Relaxed structures from a DFT study of Be on Ga's site next to Si on In's site in InGaAs2 (P-4m2); In and Ga in alternate (001) planes (the real alloy is mostly random)

They can include metastable forms, forms that only their symmetry keeps from distorting, and reference structures, such as a clean host or a free molecule. Many lattices were held, and may come from another functional. Learned potentials proposed many of the starting structures, and made any amorphous part.

A supercell with the defect (108 As, 1 Be, 53 Ga, 53 In and 1 Si atoms), relaxed in r2SCAN:
216
Lattice="12.459 -12.459 0 12.459 12.459 0 0 0 17.7673" pbc="T T T"
Si 12.467 -12.425 0.031
In 12.469 -8.385 0.015
In 8.303 -8.297 0.003
In 12.461 -4.19 0.009
In 16.609 -4.165 0.01
In 4.162 -4.146 0.01
In 8.307 -4.149 0.005
In 8.274 0.009 0.003
In 12.457 -0.001 0.004
In 16.638 -0.001 0.004
In 20.801 0.008 0.033
In 4.155 4.108 0.048
In 8.298 4.148 0.003
In 12.457 4.181 0.004
In 16.612 4.157 0.005
In 8.295 8.296 0.004
In 4.121 0.059 0.079
As 12.57 -10.556 1.54
As 12.467 10.556 1.471
As 12.466 -6.283 1.604
As 8.307 -6.225 1.612
As 16.607 -6.238 1.612
As 4.166 -2.07 1.607
As 8.306 -2.072 1.609
As 12.459 -2.092 1.603
As 16.61 -2.08 1.608
As 20.75 -2.081 1.605
As 8.279 2.079 1.615
As 12.452 2.091 1.605
As 16.615 2.079 1.61
As 20.772 2.089 1.613
As 8.302 6.226 1.611
As 16.614 6.235 1.611
As 12.459 6.279 1.603
As 4.038 2.09 1.705
Ga 10.432 -10.434 2.895
Ga 22.837 -2.02 2.921
Be 2.087 2.014 2.91
Ga 6.173 2.075 2.942
Ga 10.392 -6.253 2.956
Ga 14.536 -6.315 2.985
Ga 6.232 -6.229 2.964
Ga 6.236 -2.072 2.971
Ga 10.384 -2.086 2.961
Ga 14.532 -2.102 2.964
Ga 18.677 -2.084 2.97
Ga 2.095 -1.962 2.954
Ga 10.367 2.077 2.958
Ga 14.531 2.077 2.961
Ga 18.69 2.076 2.968
Ga 6.22 6.218 2.963
Ga 10.38 6.241 2.956
Ga 14.536 6.256 2.96
As 14.511 -8.479 4.176
As 2.078 0.136 4.226
As 10.42 -8.351 4.275
As 6.227 -4.153 4.318
As 10.386 -4.168 4.312
As 14.535 -4.194 4.304
As 18.687 -4.16 4.317
As 6.22 0.004 4.316
As 10.379 -0.002 4.313
As 14.534 -0.01 4.311
As 18.689 -0.002 4.317
As 22.855 0.005 4.318
As 6.215 4.147 4.316
As 10.377 4.161 4.312
As 14.534 4.167 4.31
As 18.695 4.152 4.318
As 10.41 8.344 4.273
As 14.512 8.367 4.269
In 8.338 -8.321 5.893
In 12.519 -8.321 5.868
In 16.537 -8.334 5.851
In 8.308 -4.155 5.922
In 12.466 -4.164 5.92
In 16.604 -4.166 5.923
In 4.13 -4.127 5.9
In 0.058 0.013 5.882
In 4.106 0.013 5.88
In 8.296 0.004 5.918
In 12.457 0 5.92
In 16.609 -0.001 5.924
In 20.77 0.004 5.919
In 8.291 4.157 5.916
In 12.456 4.159 5.919
In 16.613 4.161 5.922
In 8.325 8.323 5.896
In 12.465 8.325 5.913
As 12.462 -10.38 7.511
As 12.465 -6.255 7.509
As 16.602 -6.263 7.502
As 8.312 -6.242 7.517
As 4.142 -2.055 7.513
As 8.301 -2.074 7.529
As 12.458 -2.081 7.527
As 16.615 -2.082 7.529
As 20.772 -2.073 7.525
As 4.145 2.079 7.511
As 8.3 2.081 7.529
As 12.458 2.08 7.528
As 16.615 2.08 7.53
As 20.773 2.08 7.526
As 8.308 6.242 7.516
As 12.458 6.243 7.522
As 16.609 6.247 7.518
As 12.465 10.405 7.513
Ga 10.396 -10.386 8.872
Ga 6.231 -6.231 8.881
Ga 10.39 -6.243 8.871
Ga 14.538 -6.24 8.871
Ga 2.075 -2.075 8.874
Ga 6.217 -2.074 8.876
Ga 10.38 -2.083 8.881
Ga 14.536 -2.083 8.881
Ga 18.694 -2.084 8.883
Ga 2.075 2.072 8.868
Ga 6.214 2.075 8.875
Ga 10.377 2.074 8.88
Ga 14.536 2.073 8.882
Ga 18.696 2.075 8.883
Ga 6.22 6.218 8.872
Ga 10.379 6.232 8.878
Ga 14.537 6.232 8.88
Ga 10.393 10.388 8.873
As 10.385 -8.316 10.237
As 14.537 -8.315 10.236
As 10.382 -4.163 10.232
As 14.538 -4.161 10.234
As 18.7 -4.157 10.244
As 6.215 -4.146 10.244
As 2.077 0 10.234
As 6.218 0.001 10.241
As 10.378 -0.003 10.238
As 14.537 -0.003 10.238
As 18.699 -0.003 10.243
As 22.845 0 10.235
As 6.213 4.144 10.246
As 18.703 4.148 10.248
As 10.378 4.154 10.235
As 14.538 4.153 10.236
As 10.383 8.313 10.235
As 14.537 8.312 10.238
In 12.463 -8.296 11.841
In 12.46 -4.15 11.841
In 16.615 -4.154 11.843
In 8.302 -4.149 11.842
In 0.003 0.005 11.839
In 8.299 0.002 11.845
In 12.458 0.001 11.844
In 16.615 0 11.845
In 8.297 4.153 11.842
In 12.458 4.151 11.84
In 16.617 4.155 11.843
In 12.459 8.303 11.841
In 8.325 -8.322 11.867
In 4.138 -4.128 11.868
In 20.779 -4.134 11.867
In 4.141 0.007 11.854
In 20.778 0.003 11.853
In 4.135 4.133 11.868
As 12.461 -10.38 13.455
As 8.309 -6.229 13.454
As 12.462 -6.226 13.454
As 16.611 -6.232 13.454
As 8.291 -2.072 13.46
As 12.458 -2.075 13.456
As 16.623 -2.076 13.457
As 4.115 -2.046 13.498
As 20.804 -2.05 13.496
As 4.115 2.055 13.5
As 8.293 2.078 13.458
As 12.459 2.077 13.455
As 16.623 2.077 13.457
As 20.805 2.055 13.497
As 8.299 6.23 13.455
As 12.458 6.229 13.452
As 16.614 6.235 13.452
As 12.461 10.388 13.454
Ga 6.231 -6.23 14.807
Ga 10.387 -6.225 14.807
Ga 14.537 -6.23 14.81
Ga 6.212 -2.07 14.823
Ga 10.377 -2.077 14.81
Ga 14.539 -2.08 14.81
Ga 18.701 -2.081 14.815
Ga 6.216 2.074 14.821
Ga 10.377 2.07 14.809
Ga 14.539 2.07 14.809
Ga 18.702 2.073 14.814
Ga 6.222 6.218 14.815
Ga 10.379 6.214 14.8
Ga 14.537 6.217 14.801
Ga 10.435 -10.369 14.856
Ga 14.486 -10.37 14.863
Ga 10.435 10.376 14.855
Ga 14.488 10.38 14.859
As 10.392 -8.292 16.18
As 14.545 -8.292 16.183
As 6.23 -4.154 16.163
As 10.384 -4.154 16.165
As 14.536 -4.156 16.165
As 18.683 -4.159 16.162
As 6.171 0.005 16.182
As 10.367 -0.002 16.169
As 14.548 -0.003 16.169
As 18.734 -0.002 16.17
As 6.213 4.147 16.176
As 10.378 4.149 16.165
As 14.535 4.15 16.163
As 18.688 4.153 16.162
As 10.376 8.289 16.167
As 14.543 8.291 16.168
As 1.922 0.003 16.322
As 23.013 0.006 16.315
In 12.46 8.351 17.749
